First-principles data

r2SCAN predicts that a neutral O monovacancy (V_{O}) (site 1 of 3) in Ti4O (Pmmm) (cell size N_atoms = 30) (remark: doubtful: the average over energy may be far from the value at the Fermi level itself, and can even change the other way) has a DOS near EF (about ±0.4 eV) of 0.710 states/eV per atom.